{"compound": "clean W(110)", "system": "inhibitor layer of (dimethylamino)dimethyl(octyl)silane (bound by SiMe2(nOct)(NMe2) → SiC11H26N* + CH3*), lateral cell area: 1.48 nm²", "method": "r2SCAN+rVV10", "remark": "this method missed its lab check on layers' densities and losses; this form may be reached only by further steps", "number of molecules per unit area at saturation (until sites run out or further molecules gain over 1.6 eV less than the first) [molecules per nm²]": 1.3}
{"compound": "methylated a-SiO2 (SiOCH model) with 2.8 Si-CH3 and 1.4 OH per nm²", "system": "inhibitor layer of trichloro(propyl)silane (bound by Si(nPr)Cl3 + H* → SiC3H7Cl2* + HCl), lateral cell area: 1.45 nm²", "method": "HSE06-D3(BJ)//r2SCAN+rVV10", "remark": "r2SCAN+rVV10 missed its lab check on layers' densities and losses; another form might fill its gaps; one patch of a glass that a learned potential made; the slab may have a lower form; this layer may not form", "number of molecules per unit area at saturation (until sites run out or further molecules gain over 0.6 eV less than the first) [molecules per nm²]": 0.7}
{"compound": "non-crystalline Al2O3 with 7.2 surface OH groups per square nanometer", "system": "inhibitor layer of butylsilane (bound by SiH3(nBu) + H* → SiC4H11* + H2), lateral cell area: 1.11 nm²", "method": "optB88-vdW//r2SCAN+rVV10", "remark": "r2SCAN+rVV10 missed its lab check on layers' densities and losses; one patch of a glass that a learned potential made; sensitive to the site; the slab has a lower form", "number of molecules per unit area at saturation (until sites run out or further molecules gain over 0.5 eV less than the first) [molecules per nm²]": 3.6}
{"compound": "amorphous Si3N4, surface groups: 4.3 NH2/nm² + 4.3 NH/nm²", "system": "inhibitor layer of trichloro(propyl)silane (bound by Si(nPr)Cl3 + H* → SiC3H7Cl2* + HCl), lateral cell area: 1.16 nm²", "method": "HSE06-D3(BJ)//r2SCAN+rVV10", "remark": "r2SCAN+rVV10 missed its lab check on layers' densities and losses; one patch of a glass that a learned potential made; sensitive to the site; the slab has a lower form", "number of molecules per unit area at saturation (until sites run out or further molecules gain over 0.8 eV less than the first) [molecules per nm²]": 2.6}